Computed values

Q: What does r2SCAN+U+rVV10 give for Rb3LiCo2Br8 in P-3m1?
A: The closest Co–Br contact distance is 2.36 Å, the closest Li–Br contact distance is 2.70 Å and the closest Rb–Br contact distance is 3.25 Å.

Task: estimate the r2SCAN meta-GGA result for Ga₆Co₆Ca in #71.
Answer: shortest Co–Co distance 2.47 Å, closest Co–Ga contact distance 2.50 Å and closest Ca–Ga contact distance 2.91 Å

Q: What does r2SCAN meta-GGA give for Ir₂WNb in #47?
A: The shortest Ir–Ir distance is 2.74 Å, the closest W–Ir contact distance is 2.76 Å and the closest Nb–Ir contact distance is 2.80 Å.

Task: estimate the r2SCAN meta-GGA result for Fe₃Zr₃N in #227.
Answer: closest Zr–N contact distance 2.25 Å and shortest Fe–Fe distance 2.53 Å

Q: What does r2SCAN meta-GGA give for Bi2TeO5 in P21/c?
A: The closest Te–O contact distance is 1.86 Å and the closest Bi–O contact distance is 2.14 Å.

Task: estimate the r2SCAN meta-GGA result for Rh₆MgGe₃P in #187.
Answer: closest Rh–Ge contact distance 2.43 Å, closest Rh–P contact distance 2.43 Å and closest Mg–Ge contact distance 3.01 Å

Q: What does r2SCAN meta-GGA give for YAgGe in P-62m?
A: The closest Ag–Ge contact distance is 2.72 Å and the closest Y–Ge contact distance is 2.96 Å.

Q: What does r2SCAN meta-GGA give for Ga₃ZnNi₁₂ in #123?
A: The closest Ni–Ga contact distance is 2.49 Å, the shortest Ni–Ni distance is 2.50 Å and the closest Ni–Zn contact distance is 2.50 Å.

Q: What does r2SCAN meta-GGA give for Sc₂MgBiO₆ in #146?
A: The closest Sc–O contact distance is 2.07 Å, the closest Mg–O contact distance is 2.11 Å and the closest Bi–O contact distance is 2.21 Å.

Task: estimate the r2SCAN meta-GGA result for PdMn₂N in #166.
Answer: closest Mn–N contact distance 2.05 Å and closest Mn–Pd contact distance 2.72 Å

Task: estimate the r2SCAN+rVV10 result for KSbPo₂ in #15.
Answer: closest Sb–Po contact distance 2.91 Å and closest K–Po contact distance 3.48 Å

Task: estimate the r2SCAN meta-GGA result for SrCuSn in P-6m2.
Answer: closest Cu–Sn contact distance 2.64 Å and closest Sr–Cu contact distance 3.42 Å

Task: estimate the r2SCAN meta-GGA result for InRh₅Fe₄ in #123.
Answer: closest Fe–Rh contact distance 2.55 Å and closest Rh–In contact distance 2.83 Å

Q: What does r2SCAN meta-GGA give for Ag₄Mg₂Sr₃ in #12?
A: The closest Mg–Ag contact distance is 2.78 Å and the closest Sr–Ag contact distance is 3.27 Å.

Q: What does r2SCAN+rVV10 give for CsCuTeBr6 in C2?
A: The closest Cu–Br contact distance is 2.38 Å, the closest Te–Br contact distance is 2.69 Å and the closest Cs–Br contact distance is 3.55 Å.

Task: estimate the r2SCAN+rVV10 result for C16H10N4O5 in C2/c.
Answer: closest H–O contact distance 1.01 Å, closest H–N contact distance 1.02 Å, closest C–H contact distance 1.08 Å, closest C–O contact distance 1.25 Å, closest C–N contact distance 1.30 Å and shortest C–C distance 1.38 Å

Task: estimate the r2SCAN meta-GGA result for ErDy₂SmN₄ in #10.
Answer: closest Dy–N contact distance 2.43 Å, closest Er–N contact distance 2.45 Å and closest Sm–N contact distance 2.48 Å

Task: estimate the r2SCAN meta-GGA result for BiAu₃ in #166.
Answer: shortest Au–Au distance 2.78 Å and closest Au–Bi contact distance 3.24 Å

Task: estimate the r2SCAN meta-GGA result for In₃AgPdIrY₃ in #174.
Answer: closest Ag–In contact distance 2.82 Å, closest Pd–In contact distance 2.84 Å, closest Ir–In contact distance 2.90 Å and closest Y–Ir contact distance 2.93 Å

Task: estimate the r2SCAN meta-GGA result for Al₄Zn₄Sr₃ in #217.
Answer: closest Zn–Al contact distance 2.50 Å and closest Sr–Zn contact distance 3.27 Å

Q: What does r2SCAN+rVV10 give for C₄H₅N₃ in #36?
A: The closest H–N contact distance is 1.02 Å, the closest C–H contact distance is 1.09 Å and the closest C–N contact distance is 1.16 Å.

Task: estimate the r2SCAN meta-GGA result for Na₂HfB₂O₆ in #148.
Answer: closest B–O contact distance 1.38 Å, closest Hf–O contact distance 2.08 Å and closest Na–O contact distance 2.36 Å

Q: What does r2SCAN meta-GGA give for CeLi₂K₂S₄ in #12?
A: The closest Li–S contact distance is 2.42 Å, the closest Ce–S contact distance is 2.73 Å and the closest K–S contact distance is 3.28 Å.

Q: What does r2SCAN+rVV10 give for Tl₅GeTe₄Br₂ in #38?
A: The closest Ge–Te contact distance is 2.54 Å, the closest Tl–Br contact distance is 2.99 Å and the closest Tl–Te contact distance is 3.03 Å.

Q: What does r2SCAN+rVV10 give for NpAgRbSe₃ in #63?
A: The closest Ag–Se contact distance is 2.58 Å, the closest Np–Se contact distance is 2.86 Å and the closest Rb–Se contact distance is 3.42 Å.

Q: What does r2SCAN+U give for NpPb₂RbBr₈ in #10?
A: The closest Np–Br contact distance is 2.90 Å, the closest Pb–Br contact distance is 2.96 Å and the closest Rb–Br contact distance is 3.33 Å.

Q: What does r2SCAN meta-GGA give for NiRuIr in Imm2?
A: The closest Ru–Ir contact distance is 2.59 Å and the closest Ni–Ir contact distance is 2.60 Å.

Task: estimate the r2SCAN+rVV10 result for Pd2IrTe6 in P-31m.
Answer: closest Ir–Te contact distance 2.65 Å and closest Pd–Te contact distance 2.71 Å

Q: What does r2SCAN meta-GGA give for Pt12Ga3Sb in P4/mmm?
A: The closest Pt–Ga contact distance is 2.71 Å, the shortest Pt–Pt distance is 2.75 Å and the closest Pt–Sb contact distance is 2.79 Å.

Task: estimate the r2SCAN+rVV10 result for CsGeNbS₅ in #2.
Answer: closest Ge–S contact distance 2.19 Å, closest Nb–S contact distance 2.29 Å and closest Cs–S contact distance 3.51 Å

Task: estimate the r2SCAN meta-GGA result for LiCu2O2 in Pnma.
Answer: closest Cu–O contact distance 1.85 Å and closest Li–O contact distance 2.05 Å

Q: What does r2SCAN+rVV10 give for C22H34MnN6O12 in P-1?
A: The closest H–O contact distance is 0.97 Å, the closest N–H contact distance is 1.02 Å, the closest H–C contact distance is 1.08 Å, the closest C–O contact distance is 1.24 Å, the closest N–C contact distance is 1.32 Å and the shortest C–C distance is 1.37 Å.